1. 2H-phase WS2 (P63/mmc) with 3.12% Nb-for-W substitution (dopant concentration 5.7×10²⁰ cm⁻³), bulk layered structure, periodically repeated neutral impurities, r2SCAN+rVV10 lattice of the pure host, spin-orbit coupling not included: HSE06 on r2SCAN+rVV10 geometries (remark: this method missed its lab check) computed Δ(EC − EV) of the pristine host with the same density p of jellium-compensated holes -0.045 eV, optical mass of the pristine host at the same hole density with compensating jellium 0.694 mₑ, bare plasma frequency ωp of the pristine host at equal hole density in a uniform neutralising background 1.07 eV
2. cubic zirconium(III) nitride (ZrN) [#225], isolated [110] nanowire with a diameter of 0.81 nm, made, 14-atom Zr7N7 repeat unit: RPBE on rescaled r2SCAN geometries (remark: not checked against measurements) excess energy with respect to bulk at 0 K 0.776 eV/atom, effective surface energy γ_eff at 0 K (excess energy per nominal area) 2.07 J/m2
3. the reaction Ti(CH2)(CH3)Cp2* → Ti(CH3)Cp2* + CH2* on Al-terminated Al3Ti(110): optB88-vdW//rev-vdW-DF2 (remark: this method puts whole depositions too far uphill) reaction energy with each species adsorbed separately 0.01 eV
4. gas-phase dissociative ionization e⁻ + GaMe2(SiH3) → GaMe(SiH3) + CH3⁺ + 2 e⁻: r2SCAN-D4//ωB97X-D3(BJ) (remark: not checked against measurements) minimum energy thermochemically required for the reaction at 0 K 13.04 eV
5. amorphous TiO2 with 4.1 OH per nm², reaction O-H* + HfCl4 → O-HfCl3* + HCl at a full inhibitor layer of ethanol (bound by EtOH + OH* → C2H5O* + H2O; 4.1 per nm²), less one molecule per cell,, 1.46 nm² cell: r2SCAN+rVV10 (remark: not checked against measurements; one patch of a glass that a learned potential made) reaction energy from the separated reactants to the separated products -0.58 eV
6. Nb at the hcp Ru Σ7 (21-30)[0001] symmetric tilt GB, substitutional at a Ru site 1.1 Å from the GB plane, one solute per 0.61 nm²: DFT (r2SCAN) (remark: this method missed its lab check) energy of the segregated solute minus that of the solute on a substitutional site in bulk Ru -0.57 eV
7. initially bare Si0.5Ge0.5(100), with buckled dimers (p(2×2)), after adsorbing 4.9 F per nm², in-plane supercell area: 1.23 nm2: r2SCAN+rVV10 (remark: a rebuilt layer, which a real surface needn't reach; from a provisional projection; one random arrangement of the alloy) F-Si ICOHP (avg.), added F attached to 1 Si -8.39 eV, ICOBI bond index of the F–Si bonds, averaged over added F with Si coordination number 1 0.67
8. β-Si3N4(0001) with 6.0 NH2/nm² and 6.0 NH/nm², band of the bend of NH bonded to two Si (the higher in wavenumber of 2 such; 2 modes per cell) at the reacting site before the step N-H* + MoF6 → N-MoF5* + HF, slab model with a cell area of 1.5 nm²: rev-vdW-DF2 (remark: not checked against measurements) IR intensity per cell from the dynamic dipole normal to the surface 21 km/mol
9. gas-phase reaction GeCl2(OH2) → GeCl2 + H2O: PBE0-D3(BJ) (remark: not checked against measurements) bond-breaking enthalpy at 298 K 54.7 kJ mol⁻¹, ΔS_rxn at 298 K and 1 bar 132 J/(mol K)
10. c-boron nitride, H_i–H_i pair, lowest-energy structure taken separately for each charge: hybrid DFT (HSE06) (remark: the pair may not be bound; not checked against measurements) lowest principal elastic dipole moment at charge +2 and EF = Ev (positive sign: defect expands the lattice) 11.4 eV, middle eigenvalue of the elastic dipole tensor, charge state +2, EF at the valence band maximum (positive for lattice expansion) 21.2 eV, largest elastic dipole eigenvalue at charge +2, Fermi energy at the valence-band maximum (positive if the lattice expands) 28.4 eV
11. initially clean MgO(100) with 2.8 adsorbed HCl molecules per nm², in-plane supercell area: 1.41 nm2: r2SCAN+rVV10 (remark: a rebuilt layer, which a real surface needn't reach; from a provisional projection) back-bond strength as mean ICOHP before modification, Mg–O bonds that stay intact at surface Mg bonding to 1 added Cl -1.37 eV, back-bond strength as mean ICOHP after modification, intact Mg–O bonds of surface Mg bonded to 1 added Cl -1.25 eV
12. non-crystalline HfO2 layer over a non-crystalline InGa3Zn2O8 underlayer, Ga atom (bonded to 3 O at 1.82 to 1.84 Å and 1 N at 1.86 Å; bonded to the added N; 6.8 Å into the amorphous InGa3Zn2O8 from the interface) at an O vacancy with added N (charge -1; 6.2 Å into the amorphous InGa3Zn2O8 from the interface) in a stack: r2SCAN ΔSCF on HSE06 geometries (remark: atoms' shifts narrowly missed their lab check; one small model of the interface; includes a wider rearrangement of the stack) EB(Ga 2p, with defect) − EB(Ga 2p, same atom without defect) -0.84 eV